| Crystal | Space group | System | Method | Remark | Mode-averaged phonon scattering rate at 2 THz due solely to defect-induced mass disorder [ns⁻¹] | Mode-averaged phonon scattering rate at 3 THz due solely to defect-induced mass disorder [ns⁻¹] | Mode-averaged phonon scattering rate at 4 THz due solely to defect-induced mass disorder [ns⁻¹] | Mode-averaged phonon scattering rate at 6 THz due solely to defect-induced mass disorder [ns⁻¹] | Mode-averaged phonon scattering rate at 8 THz due solely to defect-induced mass disorder [ns⁻¹] | Mode-averaged phonon scattering rate at 12 THz due solely to defect-induced mass disorder [ns⁻¹] |
|---|---|---|---|---|---|---|---|---|---|---|
| 4H-SiC | P63mc | platinum incorporated on the silicon sublattice (Pt_Si), 4H, hexagonal silicon site, +2 charge state, defect density 1e20 cm⁻³, electron-phonon scattering neglected | HSE06 (partly with r2SCAN force constants) + T-matrix and Boltzmann transport | the same calculation in r2SCAN missed its lab check on dopants that give free carriers; from a small supercell, whose images affect the defect strongly | 4.2 | 54 | 750 | 140 | 63 | 69 |